Computed values

We ran LDA on zinc on the gold site in AgAuCd₂ in Fm3̄m (25% Zn-doped) and found that its density of states within about 0.4 eV of the Fermi level is 0.243 states/eV per atom.
When a slab model of the (112̄0) surface of AlInN₂ (with a thickness of about 8 Å, orientation given in the ordered crystal's own axes) is calculated with HSE06, the computed band gap is 2.14 eV.
When phosphorus on the oxygen site (next to 1 Co, 1 Pt and 2 Zn) in CoZnPt₂O₄ in P2/m (substituted fraction x = 1/16) is calculated with r2SCAN (remark: doubtful), the density of states within about 0.4 eV of the Fermi level is 0.384 states/eV per atom.
When aluminum on the germanium site (site 5 of 5) in Ge₅Si₇ in P3m1 (20% Al-doped) is calculated with PBEsol, the lattice constant a is 3.871 Å, the lattice constant c is 19.71 Å, the mean distance from the doped site to its 4 nearest neighbours is 2.503 Å and the change in volume per atom is 0.528 %.
When anticotunnite sodium sulfide(010) (thickness t = 8.6 Å) is calculated with PET-OMAD-S (machine-learned potential), the surface energy is 0.45 J/m2.
When In₂TeSe in R3m is calculated with mBJ, the computed widest gap near the Fermi level is 0.909 eV and the computed gap between filled and empty levels is 0.909 eV.
We ran PBEsol on Ti₃Zr(0001) in P6₃/mmc (thickness t = 9.4 Å) and found that its mean distance to the nearest neighbour is 2.775 Å, its distance between the film's outermost nuclei is 6.929 Å and its shortest distance between two atoms is 2.751 Å.
We ran PBE on Si substituting for As (site 1 of 2) in Al5PAs2Sb2 in P1 (1 in 6) and found that its lattice constant a is 4.115 Å, its lattice constant b is 5.928 Å, its lattice constant c is 11.02 Å, its mean distance from the doped site to its 4 nearest neighbours is 2.447 Å and its change in volume per atom is -0.125 %.
We ran PBEsol on Al₂NP(112̄0) in R3̄m (thickness t = 4.7 Å) and found that its work function is 4.82 eV.
We ran PBE on tetragonal SrHfO3 in I4/mcm and found that its volume is 13.9 Å³/atom.
When GeAlAsSe(110) in P4/mmm (thickness t = 16.4 Å) is calculated with AM05, the work function is 4.10 eV.
We ran PBEsol on substitutional silver in Os (osmium) in P6₃/mmc (4.17% Ag-doped, under +1.5% (0001) epitaxial strain) and found that its lattice constant a is 2.771 Å, its lattice constant c is 4.290 Å, its mean distance from the doped site to its 12 nearest neighbours is 2.760 Å and its change in volume per atom is 0.294 %.